First-principles data

DFT-r2SCAN predicts that arsenic-site tin (site 2 of 2) in Sc8As3Se4 [C2/m, #12] (1 in 6) has a substitution energy E_sub of 2.33 eV.
PET-OMat-S (machine-learned potential) predicts that niobium-site zirconium in TiNbV4 [F-43m, #216] (1 in 4) has a substitution energy E_sub of 0.44 eV.
DFT-HSE06 predicts that carbon-site boron in Hf2CSb [R-3m, #166] (1 in 7) has a substitution energy E_sub of 0.44 eV.
DFT-HSE06 predicts that platinum-site cobalt in PtZn3 [Pmmn, #59] (1 in 8) has a substitution energy E_sub of 2.59 eV.
DFT-HSE06 predicts that titanium-site hafnium (6-fold site) in Ti3Ni4Si4 [C2/m, #12] (1 in 9) (remark: doubtful: it includes the strain energy of another functional's geometry) has a substitution energy E_sub of -0.40 eV.
SevenNet-l3i5 (machine-learned potential) predicts that nickel-site copper in Ni3Sn-type Ni3In (1 in 18) has a substitution energy E_sub of 0.06 eV.
r²SCAN+SOC gives germanium-site tin in GeSi7 [P-4m2, #115] (1 in 4) a substitution energy E_sub of 0.62 eV.
r²SCAN+D3(BJ)+SOC predicts that rhodium-site iridium in Mg3Rh3In [R-3m, #166] (1 in 12) (remark: doubtful: it includes the strain energy of another functional's geometry) has a substitution energy E_sub of 0.44 eV.
MACE-MPA-0 (machine-learned potential) predicts that carbon-site nitrogen in SrHfB2C2 [P-3m1, #164] (1 in 8) has a substitution energy E_sub of 0.65 eV.
optB88-vdW predicts that Cl substituting for Se (next to 1 Pt and 2 Sn) in Sn2PtSe6 [C2/m] (1 in 18) (remark: doubtful: it includes the strain energy of another functional's geometry) has a substitution energy E_sub of -0.56 eV.
PET-MAD-S 1.6 (machine-learned potential) gives lutetium-site zirconium in lutetium polonide [Fm-3m, #225] (1 in 16) a substitution energy E_sub of 0.96 eV.
DFT-PBEsol gives phosphorus-site tin in Ga4NP2As [P-4m2, #115] (1 in 8) a substitution energy E_sub of 2.03 eV.
DFT-HSE06 predicts that Na substituting for Si in Hf2Si [I4/mcm] (1 in 8) has a substitution energy E_sub of 5.66 eV.
DFT-r2SCAN predicts that Co substituting for Pt in Mg2Sc3Pt3 [P63/mcm] (1 in 12) has a substitution energy E_sub of 2.87 eV.
MACE-MPA-0 (machine-learned potential) predicts that arsenic-site tin (site 1 of 5) in In4Al3P2As5 [Cm, #8] (1 in 15) has a substitution energy E_sub of 1.12 eV.
DFT-PBEsol predicts that sulfur-site selenium (site 3 of 3) in cadmium monosulfide [R3m, #160] (1 in 12) has a substitution energy E_sub of 0.20 eV.